First-principles data

crystal  symmetry  theory  worst-axis ρ0λ [×10⁻¹⁶ Ω m²]
In2Ag5Mg2  Amm2, No. 38  r2SCAN meta-GGA  22.8